trigonal TiMoS2Se2 (P3m1, #156) (+0.5% uniaxial strain along [11-20]) was studied in PBE+D3(BJ), where its atomic volume equals 19.0 Å³/atom.